Simulation summary

DFT (PBEsol) gives GaRu2Cr (space group Fm-3m, no. 225) (in the unit cell of CrMn2Ga) a frequency of the lowest Γ-point optical mode (negative values denote imaginary frequencies) of 270.3 cm⁻¹.